Simulation summary

Within LAK on r²SCAN geometries, an O atom (bonded to 1 In, 1 Ga and 1 Zn; 3.23 Å from the defect) at an O vacancy holding one H (charge -1; as H on metal; the missing O was bonded to 3 In and 1 Ga; nearest metals Ga at 2.0 Å, In at 2.2 Å, In at 2.3 Å, In at 2.7 Å and In at 3.0 Å) in amorphous InGaZnO4 of low density (5.53 g/cm³) (remark: such values missed their lab check; a learned potential made the glass; metals trap two of the electrons, and in HSE06 such forms are almost never as stable as charge +1) is found to have a ¹⁷O C_Q of 3.83 MHz.

Within r²SCAN with semicore states, an O atom (bonded to 1 In, 1 Ga and 1 Zn at 1.80 to 2.12 Å) in amorphous multicomponent oxide with In, Ga and Zn cations in a mole ratio of 3:1:1 (sample 3, generated by quenching, no defect introduced) (remark: such values missed their lab check; a learned potential made the glass) is found to have a ¹⁷O C_Q of 4.42 MHz.

An O atom (bonded to 4 In at 2.07 to 2.47 Å) in amorphous multicomponent oxide with In, Ga and Zn cations in a mole ratio of 2:2:1 (sample 1, generated by quenching, no defect introduced) was studied in r2SCAN (remark: such values missed their lab check; a learned potential made the glass; the sign means little, as η is near 1), where its ¹⁷O C_Q equals 3.52 MHz and its electric-field-gradient (EFG) asymmetry η equals 0.99.

Within r2SCAN, an O atom (bonded to 3 In; 3.86 Å from the defect) at interstitial H (charge +1; as a hydroxyl; nearest metals Zn at 2.3 Å, In at 2.5 Å, Zn at 2.6 Å, In at 2.7 Å and Zn at 3.2 Å) in amorphous multicomponent oxide with In, Ga and Zn cations in a mole ratio of 1:1:2 (remark: such values missed their lab check; a learned potential made the glass) is found to have a ¹⁷O C_Q of 5.38 MHz and an electric-field-gradient (EFG) asymmetry η of 0.21.

Within r2SCAN, an O atom (bonded to 1 In, 1 Ga and 1 Zn; 3.77 Å from the defect) at an O vacancy holding one H (charge -1; as H on metal; the missing O was bonded to 2 In and 1 Zn; nearest metals In at 2.0 Å, Zn at 2.3 Å, In at 2.5 Å, Ga at 2.8 Å and Ga at 3.4 Å) in amorphous multicomponent oxide with In, Ga and Zn cations in a mole ratio of 3:2:1 (remark: such values missed their lab check; a learned potential made the glass; it may ionize in a larger cell; metals trap two of the electrons, and in HSE06 such forms are almost never as stable as charge +1) is found to have a ¹⁷O C_Q of -3.48 MHz and an electric-field-gradient (EFG) asymmetry η of 0.60.

Within r²SCAN with semicore states, an O atom (bonded to 3 In and 1 Zn at 1.94 to 2.20 Å) in amorphous multicomponent oxide with In, Ga and Zn cations in a mole ratio of 5:1:6 (sample 1, generated by quenching, no defect introduced) (remark: such values missed their lab check; a learned potential made the glass) is found to have a ¹⁷O C_Q of 2.82 MHz.

An O atom (bonded to 3 In and 1 Zn at 1.98 to 2.17 Å) in amorphous multicomponent oxide with In, Ga and Zn cations in a mole ratio of 5:1:3 (sample 4, generated by quenching, no defect introduced) was studied in r2SCAN (remark: such values missed their lab check; a learned potential made the glass), where its ¹⁷O C_Q equals 1.75 MHz and its electric-field-gradient (EFG) asymmetry η equals 0.36.

Within r2SCAN, an O atom (bonded to 3 In at 2.10 to 2.23 Å) in amorphous multicomponent oxide with In, Ga and Zn cations in a mole ratio of 2:1:1 (sample 6, generated by quenching, no defect introduced) (remark: such values missed their lab check; a learned potential made the glass) is found to have a ¹⁷O C_Q of 3.42 MHz and an electric-field-gradient (EFG) asymmetry η of 0.47.

Within LAK on r²SCAN geometries, an O atom (neighbours Zn at 1.92 Å (which has 3 O), Zn at 1.96 Å (4 O), Zn at 2.03 Å (4 O), Zn at 2.06 Å (5 O); 2.75 Å from the defect) at an O vacancy (charge +2; the missing O was bonded to 1 In and 3 Zn; nearest metals In at 2.3 Å, Zn at 2.4 Å, Zn at 2.5 Å, Zn at 2.7 Å and Zn at 3.3 Å) in amorphous In-Zn oxide (In:Zn = 1:2) (remark: such values missed their lab check; a learned potential made the glass) is found to have a ¹⁷O C_Q of 3.19 MHz and an electric-field-gradient (EFG) asymmetry η of 0.15.

An O atom (bonded to 3 In and 1 Ga; 3.42 Å from the defect) at an O vacancy (charge 0; the missing O was bonded to 1 In and 2 Ga; nearest metals Ga at 2.0 Å, In at 2.1 Å, Ga at 2.3 Å, In at 2.4 Å and In at 3.2 Å) in amorphous In-Ga oxide (In:Ga = 2:1) was studied in LAK on r²SCAN geometries (remark: such values missed their lab check; a learned potential made the glass), where its ¹⁷O C_Q equals 1.44 MHz.

Within r2SCAN, an O atom (bonded to 1 Ga and 3 Zn; 2.76 Å from the defect) at an O vacancy holding one H (charge -1; as H on metal; the missing O was bonded to 2 Ga and 1 Zn; nearest metals Zn at 1.6 Å, Ga at 1.8 Å, Zn at 3.0 Å, Ga at 3.2 Å and Zn at 3.3 Å) in amorphous Ga-Zn oxide (Ga:Zn = 1:2) (remark: such values missed their lab check; a learned potential made the glass; metals trap two of the electrons, and in HSE06 such forms are almost never as stable as charge +1) is found to have a ¹⁷O C_Q of -2.92 MHz and an electric-field-gradient (EFG) asymmetry η of 0.86.

Within LAK on r²SCAN geometries, an O atom (bonded to 4 In at 2.15 to 2.19 Å) in amorphous In-Zn mixed oxide with a molar In-to-Zn ratio of 2:1 (sample 2, generated by quenching, no defect introduced) (remark: such values missed their lab check; a learned potential made the glass) is found to have a ¹⁷O C_Q of 1.83 MHz.

Within r2SCAN, an O atom (bonded to 4 In; 2.99 Å from the defect) at interstitial H (charge -1; as H on metal; nearest metals In at 1.8 Å, In at 2.1 Å, In at 2.8 Å, In at 2.8 Å and In at 2.8 Å) in amorphous In-Ga-Zn oxide (In:Ga:Zn = 10:1:1) (remark: such values missed their lab check; a learned potential made the glass; usually not the lowest form at this charge) is found to have a ¹⁷O C_Q of -2.18 MHz and an electric-field-gradient (EFG) asymmetry η of 0.80.

An O atom (bonded to 2 In and 1 Ga at 1.84 to 2.18 Å) (the lower in coupling of 2 such) in amorphous In-Ga mixed oxide with a molar In-to-Ga ratio of 1:1 (sample 3, generated by quenching, no defect introduced) was studied in r²SCAN with semicore states (remark: such values missed their lab check; a learned potential made the glass), where its ¹⁷O C_Q equals 4.61 MHz.

Within LAK on r²SCAN geometries, an O atom (bonded to 4 Ga; to 3 Ga without the defect; 4.00 Å from the defect) at an O vacancy holding one H (charge -1; as H on metal; the missing O was bonded to 3 Ga; nearest metals Ga at 1.6 Å, In at 1.8 Å, Ga at 2.1 Å, Ga at 3.1 Å and Ga at 3.4 Å) in amorphous In-Ga mixed oxide with a molar In-to-Ga ratio of 1:5 (remark: such values missed their lab check; a learned potential made the glass; metals trap two of the electrons, and in HSE06 such forms are almost never as stable as charge +1; the sign means little, as η is near 1) is found to have a ¹⁷O C_Q of -1.46 MHz.

An O atom (bonded to 3 Ga at 1.82 to 1.97 Å) in amorphous Ga2O3 (defect-free, quenched sample 3) was studied in r²SCAN with semicore states (remark: such values missed their lab check; a learned potential made the glass), where its ¹⁷O C_Q equals 5.25 MHz.